Simulation summary

BaCa3ClSbTe2 [Immm]
functional: r2SCAN+D4
remark: doubtful: it includes the strain energy of another functional's geometry
enthalpy of mixing ΔH_mix from the I4/mmm end members Ba4SbTe2Cl and Ca4SbTe2Cl: 35.53 meV atom⁻¹

AlB2GaP4 [Pm]
functional: BLYP
remark: without LO-TO splitting
maximum zone-center phonon frequency (no LO-TO splitting): 682 1/cm